* the reaction CH3CHOH* → CH2CHOH* + H* on Co(0001): optB88-vdW//rev-vdW-DF2 (remark: the same calculation in rev-vdW-DF2 missed its lab check) forward barrier E<sub>a</sub>,fwd, referenced to the adsorbed reactant 0.46 eV